Computed values

* monolayer MgBr2 stacked on monolayer WTeSe: HSE06 with r2SCAN's spin-orbit shift computed lower sheet's gap 1.49 eV, computed upper sheet's gap 5.90 eV
* monolayer WTe2 stacked on monolayer Mo0.75W0.25Te2: HSE06 with r2SCAN's spin-orbit shift computed lower sheet's gap 1.33 eV, computed upper sheet's gap 1.14 eV
* CaFI on MoSi2N4: HSE06 with r2SCAN's spin-orbit shift computed lower sheet's gap 2.40 eV, computed upper sheet's gap 5.25 eV
* monolayer SnS2 stacked on monolayer HfNCl: HSE06 with r2SCAN's spin-orbit shift computed lower sheet's gap 3.37 eV, computed upper sheet's gap 2.46 eV
* monolayer HfS2 stacked on monolayer PtSe2: HSE06 with r2SCAN's spin-orbit shift computed lower sheet's gap 1.74 eV, computed upper sheet's gap 2.01 eV
* monolayer HfS2 stacked on monolayer BiITe: HSE06 with r2SCAN's spin-orbit shift computed lower sheet's gap 1.17 eV, computed upper sheet's gap 2.01 eV
* monolayer SnS2 stacked on monolayer MgAl2S4: HSE06 with r2SCAN's spin-orbit shift computed lower sheet's gap 3.02 eV, computed upper sheet's gap 2.46 eV
* monolayer Ca(OH)2 stacked on monolayer PtSe2: HSE06 with r2SCAN's spin-orbit shift computed lower sheet's gap 1.74 eV, computed upper sheet's gap 5.13 eV
* monolayer InSe stacked on monolayer WSTe: HSE06 with r2SCAN's spin-orbit shift computed lower sheet's gap 1.65 eV, computed upper sheet's gap 2.39 eV
* monolayer ZrSeS stacked on monolayer Mo0.5W0.5Se2: HSE06 with r2SCAN's spin-orbit shift computed lower sheet's gap 1.76 eV, computed upper sheet's gap 1.38 eV
* monolayer BN stacked on monolayer BiOI: HSE06 with r2SCAN's spin-orbit shift computed lower sheet's gap 2.01 eV, computed upper sheet's gap 5.65 eV
* monolayer BiOCl stacked on monolayer GaSe: HSE06 with r2SCAN's spin-orbit shift computed lower sheet's gap 2.98 eV, computed upper sheet's gap 3.51 eV